formula; space group; case; functional; remark; result
amorphous Si₃N₄, surface groups: 4.3 NH₂/nm² + 4.3 NH/nm²; -; "reaction [C2H4S2]H* + MoCl5 → [C2H4S2]MoCl4* + HCl at a full inhibitor layer of 1,2-ethanedithiol (bound by ethanedithiol + NH2* → C2H5S2* + NH3; 3.4 per nm²), less one molecule per cell,, at a gas pressure of 10 Pa, in a 1.16 nm² simulation cell"; transition-state theory on HSE06-D3(BJ)//r2SCAN+rVV10; "not checked against measurements; its edge-sharing tetrahedra may be unusually reactive; one patch of a glass that a learned potential made; the reference layer relaxed to a lower form; the slab has a lower form; with estimated vibrations"; "log₁₀ of the net reaction rate per surface site (s⁻¹) at 250 °C, side reactions ignored 4.0; log₁₀ of the net reaction rate per surface site (s⁻¹) at 400 °C, side reactions ignored 3.5; log₁₀ of the net reaction rate per surface site (s⁻¹) at 550 °C, side reactions ignored 2.9"
clean Cu(111); -; Cl atom (bonded to Ga) of intact adsorbed GaCl, adsorbate coverage of 1.14 per nm²; RPBE ΔSCF on r2SCAN+rVV10 geometries; not checked against measurements; ΔEB(Cl 2p3/2) relative to Ga-bonded Cl in GaCl gas with the surface's pre-adsorption work function added -1.68 eV
subsurface B_i in Pt(111); -; B: 2.1 at./nm², strongest-binding site 2.15–4.3 Å deep; BEEF-vdW on rescaled rev-vdW-DF2 geometries; the same calculation in rev-vdW-DF2 missed its lab check on pure metals; "E_abs = E(host + B) − E(host) − [E(BH₃, gas) − 3/2 E(H₂, gas)] -1.42 eV; energy with respect to surface-adsorbed B -0.06 eV"
capacitor at V = 0 (film: wurtzite Al₀.₇₅Y₀.₂₅N (0001), both electrodes: CoSi₂ (111) with Si termination); -; 8 cation planes thick, ordered alloy with zigzag chains of the rarer cation, fluorite-type CoSi2 strained to fit the film, abrupt single-domain model; r2SCAN+rVV10; "not checked against measurements; an electrode reconstructed"; ratio of the out-of-plane polarization in the middle of the film to that of the bulk 101 %
polar orthorhombic hafnium oxide; Pca2₁; interstitial Mo (Moᵢ); HSE06 hybrid DFT; "a lower state may be missing; less sure for a partly filled d or f shell; the host's gap may be too narrow; this method missed its lab check"; "(5+/4+) transition level above the valence band 1.37 eV; (5+/4+) transition level below the conduction band 4.70 eV; (4+/3+) transition level above the valence band 2.00 eV; (4+/3+) transition level below the conduction band 4.07 eV; (3+/2+) triple donor level above the valence band 2.77 eV; (3+/2+) triple donor level below the conduction band 3.30 eV"
Rh adatom on Ir(110); -; -; DFT (PBEsol); the same calculation in r2SCAN+rVV10 missed its lab check on barriers; "minimum activation energy for surface diffusion by hopping 0.809 eV; Ed (hopping, second easiest direction) 1.605 eV; energy barrier for the exchange mechanism with a surface atom 1.310 eV"
gas-phase reaction H2O + cyclo[OSiH2OSiH2OSiH2OSiH2] → HOSiH2OSiH2OSiH2OSiH2OH; -; "second reactant: a molecular model of a siloxane ring of four Si; surface modeled: silica"; r2SCAN-D4//ωB97X-D3(BJ); not checked against measurements; ΔrH(298 K) -6.7 kJ/mol
wurtzite AlN; P63mc; Fe on Al's site, neutral, 5 unpaired electrons, 1e20 defects/cm³, averaged over directions; r2SCAN + T-matrix and Boltzmann transport; "this method missed its lab check; leaves out scattering by the defect's spin or reorientation"; "κ_lat(200 K) 319 W/(m K); κ_lat(400 K) 146 W/(m K); κ_lat(600 K) 97.6 W/(m K)"
WCl₅···cyclo[OSiH₂OSiH₂OSiH₂] reactant complex leading to W(OSiH₂OSiH₂OSiH₂Cl)Cl₄ in the gas phase; -; "doublet; second reactant: a molecular model of a siloxane ring of three Si; surface modeled: silica"; ωB97X-D3(BJ); -; "relative entropy at 298 K and 1 bar (vs. separated reactants) -175.7 J/(mol K); net Hirshfeld charge on the first reactant moiety -0.05 e; net spin population (α − β) on the first reactant moiety 0.98"
amorphous indium gallium zinc oxide with an atomic ratio of In:Ga:Zn = 2:1:2; -; "O atom (neighbours Zn at 2.03 Å (which has 4 O), In at 2.18 Å (5 O), In at 2.19 Å (5 O), In at 2.21 Å (5 O); 2.37 Å from the defect) at an O vacancy holding two H (charge +1; as two H on metals; the missing O was bonded to 3 In and 1 Zn; nearest metals In at 2.0 Å, Zn at 2.1 Å, In at 2.3 Å, In at 2.5 Å and Zn at 3.6 Å)"; HSE06 on r2SCAN geometries; "a learned potential made the glass; the structure isn't a minimum in HSE06; this form is never the stable one in HSE06"; "isotropic ¹⁷O hyperfine constant a_iso -26.4 MHz; smallest-magnitude principal value of the ¹⁷O hyperfine tensor -10.8 MHz; oxygen-17 principal hyperfine parameter A of intermediate magnitude -10.9 MHz; largest-magnitude ¹⁷O A-tensor principal component -57.4 MHz"
amorphous form of InGaZnO₄; -; O atom (neighbours Ga at 1.83 Å (which has 4 O), Ga at 1.87 Å (4 O), In at 2.17 Å (6 O)), no defects, quench #7, broadening = 1 eV, energy calibrated to expt. ZnO peak; LAK with a full core hole on r2SCAN geometries; "such values missed their lab check; a learned potential made the glass"; "photon energy at which the O K-edge absorption cross section first reaches 0.25 Mb 532.34 eV; O K-edge XAS centroid (528–548 eV) 538.78 eV; energy of the 1st of 3 peaks in the oxygen K-edge X-ray absorption spectrum 534.9 eV; O K-edge NEXAFS peak energy (2nd peak out of 3) 541.6 eV; O K-edge XANES peak position (peak 3 of 3) 545.5 eV"
c-CH(SiI)CHCHCHCH on NiSi(111) with mixed Ni/Si termination; -; -; rev-vdW-DF2; -; max. C-C bond length (adsorbate) 1.55 Å
polar o-Hf₀.₅Zr₀.₅O₂ co-doped on the cation sublattice with Lu (12.5%) and Nb (12.5%); -; unstressed, one Hf₁₂Zr₁₂Lu₄Nb₄O₆₄ SQS, uniform polarization inversion, SA-type oxygen displacement across the cation planes, Pbcm structure on the path; r2SCAN+rVV10; -; "mean anion displacement relative to the cations 0.692 Å; path-averaged dynamical charge of the anion -2.02 e"
amorphous gallium-zinc oxide (2:1 Ga:Zn); -; nearest metal to an H on metal at an O vacancy holding one H (charge +1); r2SCAN ΔSCF; "not checked against measurements; a learned potential made the glass; some sites include a lasting rearrangement of the glass"; Ga 2p binding energy shift scatter (1σ, 6 sites where the selected atom is Ga) 0.47 eV
the gas-phase dissociative electron attachment e⁻ + FeF2(CO)2 → FeF2(CO)⁻ + CO; -; -; ωB97M-V//ωB97X-D3(BJ); "not checked against measurements; spin-contaminated"; 0 K thermochemical threshold energy -1.05 eV
OH-terminated amorphous Al₂O₃ (7.2 OH nm⁻²); -; O atom (bonded to C and Al, and to Al of the surface) of intact adsorbed AlMe2(OiPr), adsorbate coverage of 0.90 per nm²; PBEsol ΔSCF on r2SCAN+rVV10 geometries; "its lab check passed, but had no case like this; one small patch, and a learned potential made the glass; the surface is metastable, as it has a lower form; a bond of the surface opens"; "binding energy Eb of the oxygen 1s level with respect to the vacuum level of the surface without adsorbates (calibrated to one measured line) 537.15 eV; XPS chemical shift of O 1s from the substrate component 1.10 eV"